Computed values

Ag3Bi2CuO8 (space group P-1, triclinic); DFT-HSE06; mean density of states in a window of roughly ±0.4 eV centred on E_F 0.356 states/eV per atom